Crystal & Space group & System & Functional & Remark & Ionization potential [eV] & experiment \\
\hline
AuRhO2 & No. 194 & (10-10) face, slab thickness = 13.3 Å & HISS+SOC & - & 5.44 & - \\
Sr2HfS4 & No. 55 & (100) face, slab thickness = 7.3 Å & HSE06 hybrid DFT & - & 5.33 & - \\
InAsO4 & No. 141 & (100) face, slab thickness = 10.3 Å & HSEsol & - & 9.08 & - \\
CuF3 & - & neutral fluorine vacancy defect in a sheet, 32-site supercell & r2SCAN meta-GGA & doubtful & 9.12 & - \\
Na2MgSnSe4 & No. 82 & (100) face, slab thickness = 13.8 Å & HISS & - & 6.74 & - \\
SrYAgSe3 & P21/m & (010) surface, 8.2 Å film & DFT (PBEsol) & - & 5.17 & - \\
SiO2 & - & (10-11)-oriented film, around 14 angstroms thick, outermost oxygen swapped out for selenium & HISS & - & 7.18 & - \\
orthorhombic YNiO3 perovskite & - & (100) face, slab thickness = 5.5 Å & DFT-LDA & - & 5.91 & - \\
InAl2AsSb2 & No. 44 & (010) face, slab thickness = 12.9 Å & SG4 & - & 4.75 & - \\
SrHOCl & No. 186 & (11-20) face, slab thickness = 10.3 Å & r2SCAN meta-GGA & - & 6.07 & - \\
LaVO3 & - & (100)-oriented film, around 8 angstroms thick, outermost oxygen swapped out for sulfur & HSEsol & - & 6.59 & - \\
RaO & Fm-3m & (110) surface, 4.0 Å film & HSE06 hybrid DFT & - & 3.60 & - \\
Mg2Cd3STe4 & No. 8 & (010) face, slab thickness = 9.0 Å & HISS+SOC & - & 6.19 & - \\
Ca2TeCl2 & P-3m1 & (11-20) surface, 9.0 Å film & SCAN & - & 4.94 & - \\
Ta2VO6 & C2/m & (010) surface, 5.6 Å film & HSE06 hybrid DFT & - & 3.77 & - \\
Na2SrO2 & No. 164 & (11-20) face, slab thickness = 9.4 Å & TM & - & 3.61 & - \\
MgCd4O5 & No. 139 & (110) face, slab thickness = 4.6 Å & r2SCAN meta-GGA & - & 4.77 & - \\
Y2NiF8 & C2/m & (110) surface, 11.0 Å film & r2SCAN+rVV10 & - & 5.42 & - \\
KNaZnO2 & C2/c & (001) surface, 8.9 Å film & HSE06 hybrid DFT & - & 4.50 & - \\
YAuO & No. 129 & (100) face, slab thickness = 7.6 Å & HSE06 hybrid DFT & - & 3.99 & - \\
orthorhombic CsAgCl2 & - & (001) face, slab thickness = 8.3 Å & r2SCAN meta-GGA & - & 5.64 & - \\
W2S3Te & - & selenium-on-sulfur substitution (site 2 of 3) in a sheet, doped with 16.7% selenium & r2SCAN meta-GGA & doubtful & 5.97 & - \\
β-RbCuC2 & - & (110) face, slab thickness = 12.6 Å & DFT (PBEsol) & - & 4.48 & - \\
MgZn2Te3 & No. 119 & (100) face, slab thickness = 8.7 Å & DFT (PBEsol) & - & 5.40 & - \\
PbBrI & No. 62 & (010) face, slab thickness = 11.2 Å & HSE06 hybrid DFT & - & 7.13 & - \\
In2Al3PAs4 & Cm & (010) surface, 6.1 Å film & DFT (PBEsol) & - & 5.27 & - \\
InGaS2Se & No. 36 & 2D slab, thickness 1 layer & DFT-LDA & - & 6.71 & - \\
Ca2MoO5 & No. 5 & (100) face, slab thickness = 12.9 Å & HSE06 hybrid DFT & - & 6.30 & - \\
Rb2PdP2 & No. 63 & (100) face, slab thickness = 13.0 Å & MS0 & - & 2.09 & - \\
cubic CaF2 & - & (311) face, slab thickness = 16.3 Å & vdW-DF3-opt2 & - & 7.60 & CaF2 (Fm-3m): ionisation energy = 11.96 eV (printed as work function, Fermi energy plus half the gap) \\
La2OSe2 & No. 36 & (110) face, slab thickness = 4.0 Å & PBEsol+D3(BJ) & - & 4.12 & - \\
Cs2PdH2 & No. 58 & (001) face, slab thickness = 8.1 Å & r2SCAN meta-GGA & - & 2.92 & - \\